Calculated properties

Hg2GeI6 (#12) was studied in r²SCAN+rVV10, where its electrons per atom (filled shells, Hg 5d) equals 10, its band centre from the valence band top (filled shells, Hg 5d) equals -6.40 eV, its electrons per atom (filled shells, Ge 4s) equals 2.0, its band centre from the valence band top (filled shells, Ge 4s) equals -6.55 eV, its electrons per atom (filled shells, Ge 4p) equals 1.9 and its electrons per atom (filled shells, I 5p) equals 5.3.
Tb3Os (#62) was studied in r²SCAN, where its reflectance (450 nm) equals 54 %, its reflectance (550 nm) equals 53 %, its reflectance (633 nm) equals 52 % and its reflectance (650 nm) equals 52 %.
Within r²SCAN+rVV10, FrBCl4 (Pmn21) is found to have a mean Bader charge (Fr) of 0.91 e, a mean Bader charge (B) of 2.04 e and a mean Bader charge (Cl) of -0.74 e.
Within r²SCAN, ScMg3Ag2 (#26) is found to have a resistivity times mean free path along worst axis of 31.7 ×10⁻¹⁶ Ω m².